N-on-O substitutional defect near the amorphous SiO2/amorphous InGaZnO4 heterointerface, 1.3 Å into the amorphous InGaZnO4 from interface 1, at a site bonded to 1 Ga + 2 In
functional: HISS
remark: one site in one model; includes a wider rearrangement of the stack; a lower state of another sort isn't counted; not converged with the cell's size; an unsure charge correction; the same calculation in HSE06 missed its lab check
transition level above valence band of amorphous InGaZnO4 (+5/0): 2.43 eV

nitrogen on the oxygen site with added fluorine near the interface of a-Al2O3 on a-InGaZnO4, 6.5 Å into the amorphous InGaZnO4 from interface 1
functional: HSE
remark: one site in one model; one charge is only metastable; the glass itself may hold the carrier; includes a wider rearrangement of the stack; its depth differs with its charge; this method missed its lab check
transition level above valence band of amorphous InGaZnO4 (0/-1): 3.32 eV

O-deficient site (V_O) with added Cl close to the a-HfO2/a-InGaZnO4 interface, 5.7 Å into the amorphous HfO2 from interface 1
functional: TASK
remark: one site in one model; the passivant doesn't stay bonded at the defect; includes a wider rearrangement of the stack; its depth differs with its charge; the same calculation in HSE06 missed its lab check
transition level above valence band of amorphous InGaZnO4 (+3/+1): 0.61 eV